Simulation summary

| Crystal | Symmetry | Method | Remark | Formation enthalpy [eV atom⁻¹] |
|---|---|---|---|---|
| Ba2MgAl2As4 | C2/m | SCAN+rVV10 | doubtful: it includes the strain energy of another functional's geometry | -1.0 |